Computed values

- cubic RhCo intermetallic in Fd$\bar{3}$m: r²SCAN (remark: doubtful: it includes the strain energy of another functional's geometry) energy relative to the R-3m order -3.813 meV/atom
- tetragonal MgAl intermetallic in P4/mmm: PBE+D4 (remark: doubtful: it includes the strain energy of another functional's geometry) energy relative to the R-3m order -29.73 meV/atom
- tetragonal scandium indium nitride (ScInN$_2$) in P4/mmm: PBE0+D3(BJ) (remark: doubtful: it includes the strain energy of another functional's geometry) energy relative to the R-3m order 30.72 meV/atom
- cubic hafnium tungsten carbide (HfWC$_2$) in Fd$\bar{3}$m: TPSS (remark: doubtful: it includes the strain energy of another functional's geometry) energy relative to the R-3m order 10.65 meV/atom
- orthorhombic Pb$_2$SeTe in Imma: GGA-PBE energy relative to the R-3m order 13.07 meV/atom
- tetragonal Pb$_2$SSe in P4/mmm: MACE-MPA-0 (machine-learned potential) energy relative to the R-3m order 5.459 meV/atom
- tetragonal titanium chromium carbide (TiCrC$_2$) in P4/mmm: GGA-PBEsol (remark: doubtful: it includes the strain energy of another functional's geometry) energy relative to the R-3m order 80.66 meV/atom
- tetragonal PtAu intermetallic in P4/mmm: EAM (force field) energy relative to the R-3m order -45.83 meV/atom
- HfZrC2 in Fd-3m: LAK (remark: doubtful: it includes the strain energy of another functional's geometry) energy relative to the R-3m order -0.004 meV/atom
- ScGaN2 in Imma: PBE0 (remark: doubtful: it includes the strain energy of another functional's geometry) energy relative to the R-3m order 27.80 meV/atom
- B2 CoFe in Pm-3m: EAM (force field) (remark: doubtful: the cells may differ in a second way, such as a distortion that only some of them made, so their differences needn't come from the stated change) energy relative to the R-3m order -30.49 meV/atom
- orthorhombic PdAu intermetallic in Imma: EAM (force field) energy relative to the R-3m order -5.213 meV/atom
- tetragonal In$_2$CO in P4/mmm: LDA (remark: doubtful: it includes the strain energy of another functional's geometry) energy relative to the R-3m order -64.80 meV/atom
- cubic magnesium zinc oxide (MgZnO$_2$) in Fd$\bar{3}$m: LDA (VWN) (remark: doubtful: it includes the strain energy of another functional's geometry) energy relative to the R-3m order 0.360 meV/atom
- cubic NiFe intermetallic in Fd$\bar{3}$m: RPBE (remark: doubtful: it includes the strain energy of another functional's geometry) energy relative to the R-3m order -0.878 meV/atom
- monoclinic AgIn intermetallic in C2/m: r²SCAN (remark: doubtful) energy relative to the R-3m order -5.998 meV/atom
- cubic cobalt nickel silicide (CoNiSi$_4$) in Fd$\bar{3}$m: SevenNet-0 (machine-learned potential) energy relative to the R-3m order -0.138 meV/atom
- orthorhombic titanium niobium carbide (TiNbC$_2$) in Imma: MS2 (remark: doubtful: it includes the strain energy of another functional's geometry) energy relative to the R-3m order 3.290 meV/atom
- orthorhombic potassium bismuth sulfide (KBiS$_2$) in Cmmm, P2/m ordered phase, 67% dissimilar pairs: revPBE energy relative to the R-3m order 282.7 meV/atom
- tetragonal Zr$_2$CO in P4/mmm: SevenNet-0 (machine-learned potential) energy relative to the R-3m order 101.5 meV/atom
- cubic iron nickel oxide (FeNiO$_2$) in Fd$\bar{3}$m: r²SCAN (remark: not the ground state; doubtful: it includes the strain energy of another functional's geometry) energy relative to the R-3m order 3.858 meV/atom